PBEsol on HSE06 geometries run on gallium monoarsenide (GaAs), Ga vacancy defect adjacent to a Te-for-As substitution, charge -1, spin 1/2, about Cs symmetry, nucleus: As with 4 Ga at 2.45 to 2.47 Å, 4.05 Å from the atom with the most spin (remark: sensitive to the k-mesh; the isotropic part lacks core polarization; in a test radical the isotropic part was over 25% off the all-electron value) finished: isotropic ⁷⁵As hyperfine coupling a = 14.3 MHz, axial ⁷⁵As hyperfine coupling b (A∥ = a + 2b) = 13.1 MHz